DFT results

crystal & case & functional & remark & ¹⁷O quadrupole coupling constant (C_Q) [MHz] \\
\hline
Ga-Zn-O in the amorphous phase (Ga:Zn at. ratio 1:1) & O atom (bonded to 2 Ga and 1 Zn; 3.05 Å from the defect) at an O vacancy (charge +2; the missing O was bonded to 1 Ga and 3 Zn; nearest metals Ga at 2.1 Å, Zn at 2.2 Å, Zn at 2.2 Å, Zn at 2.2 Å and Ga at 3.0 Å) & HSE06 on r²SCAN geometries & such values missed their lab check; a learned potential made the glass; includes a lasting rearrangement of the glass & 5.69 \\
amorphous In-Ga-Zn oxide (In:Ga:Zn = 4:2:3) & O atom (bonded to 2 In, 1 Ga and 1 Zn; 2.86 Å from the defect) at an O vacancy holding two H (charge +2; as one H on metal and a hydroxyl; the missing O was bonded to 1 In, 1 Ga and 2 Zn; nearest metals Ga at 1.8 Å, Zn at 2.1 Å, In at 2.5 Å, Zn at 2.9 Å and Zn at 3.5 Å) & HSE06 on r²SCAN geometries & such values missed their lab check; a learned potential made the glass; the sign means little, as η is near 1 & 3.04 \\
amorphous InGaZnO4 (cooled at 270 K/ps) & O atom (bonded to 1 In, 1 Ga and 2 Zn; 3.82 Å from the defect) at an O vacancy (charge 0; the missing O was bonded to 2 In and 1 Zn; nearest metals Zn at 1.7 Å, In at 1.9 Å, In at 2.4 Å, Zn at 2.9 Å and Zn at 3.1 Å) & HSE06 on r²SCAN geometries & such values missed their lab check; a learned potential made the glass & 3.30 \\
amorphous In2O3 & O atom (bonded to 3 In; 3.33 Å from the defect) at an O vacancy (charge +2; the missing O was bonded to 4 In; nearest metals In at 2.5 Å, In at 2.6 Å, In at 2.6 Å, In at 2.8 Å and In at 3.3 Å) & LAK on r²SCAN geometries & such values missed their lab check; a learned potential made the glass & 3.78 \\